DD-PBE0 on HSE06 geometries gives a S atom occupying a C lattice site complexed with a vanadium atom occupying a Si lattice site in 4H-silicon carbide (4H polytype, charge +2, spin 1/2, on the quasi-cubic site of C and the quasi-cubic site of Si, about Cs symmetry, nucleus: Si with 4 C at 1.86 to 1.93 Å, 2.67 Å from the atom with the most spin, mean of 2 alike) a local spin population from Voronoi analysis of 0.014 electrons.
PBEsol on HSE06 geometries predicts that Si on Hf's site next to a vacancy of O in HfO2 (space group Pca21) (charge +1, spin 1/2, on the O site with 4 Hf at a mean 2.18 Å, about C1 symmetry, nucleus: Hf with 7 O at 2.06 to 2.24 Å, 3.77 Å from the atom with the most spin) (remark: the electron may be partly the host's own) has a local spin population from Voronoi analysis of 0.005 electrons.